Simulation summary

According to r2SCAN, the SrAlGe(10-12) surface (space group P-6m2) has a surface energy of 0.86 J/m².

At the HSE06 level, Cu2SnSe2S (space group Cc) shows a calculated band gap of 0.52 eV.